Computed values

- Cr4S8Sn in F-43m: HSE12s magnetic moment 0.9 μB per atom
- (100) BFeSr surface in P4/nmm, slab thickness = 3.7 Å: PBEsol (remark: doubtful) magnetic moment 0.1 μB per atom